First-principles data

[hybrid DFT (HSE06)] Al substituting for the Si atom at a dangling-bond site (three C back bonds) near the interface between SiO₂ and the polar faces of 4H-SiC, 0.8 Å from the SiO₂/4H-SiC(0001) Si-face interface (interface 1), on the 4H-SiC side (remark: one site in one model; one charge is only metastable; this method missed its lab check): position of the 0/-1 charge transition level relative to the valence-band maximum of 4H-SiC = 3.62 eV